Compound & Space group & System & Functional & Remark & Magnetic moment [μB/atom] \\
\hline
Co2NiCu & P21/m & - & HSE12s & doubtful: the run may have ended in a false, metastable or unconverged electronic or spin state & 1.29 \\
PuSn3 & Pm-3m & - & PBEsol & not the ground state & 1.36 \\
CrCoPt2 & P4/mmm & +4.5% biaxial (001) strain at constant perpendicular cell length & r²SCAN & - & 1.45 \\
BaSrCo4O8 & P-3 & [0001] axis strained uniaxially by -3% & HSE06 & - & 0.00 \\
VMnFeMg & F-43m & - & MS-PBEl & doubtful & 0.97 \\
MnPtTe & R3m & - & OFR2 & - & 0.00 \\
RePtS3Se & P3m1 & - & r2SCAN+rVV10 & - & 0.15 \\
C14H24N2NiO15P4 & C2/c & +1% biaxial strain in the (001) plane & r2SCAN+rVV10 & - & 0.03 \\